First-principles data

## monoclinic hafnium dioxide, Sr–Ti defect pair (Sr_Hf–Ti_Hf), charge -1, spin 1/2, about C1 symmetry, nucleus: Hf with 7 O at 2.02 to 2.30 Å, 2.13 Å from the atom with the most spin
hybrid DFT (HSE06) results
remark: this charge is never the stable one; the isotropic part lacks core polarization
A_iso(¹⁷⁷Hf): -11.3 MHz
dipolar ¹⁷⁷Hf hyperfine coupling constant T (A∥ = a_iso + 2T): 0.75 MHz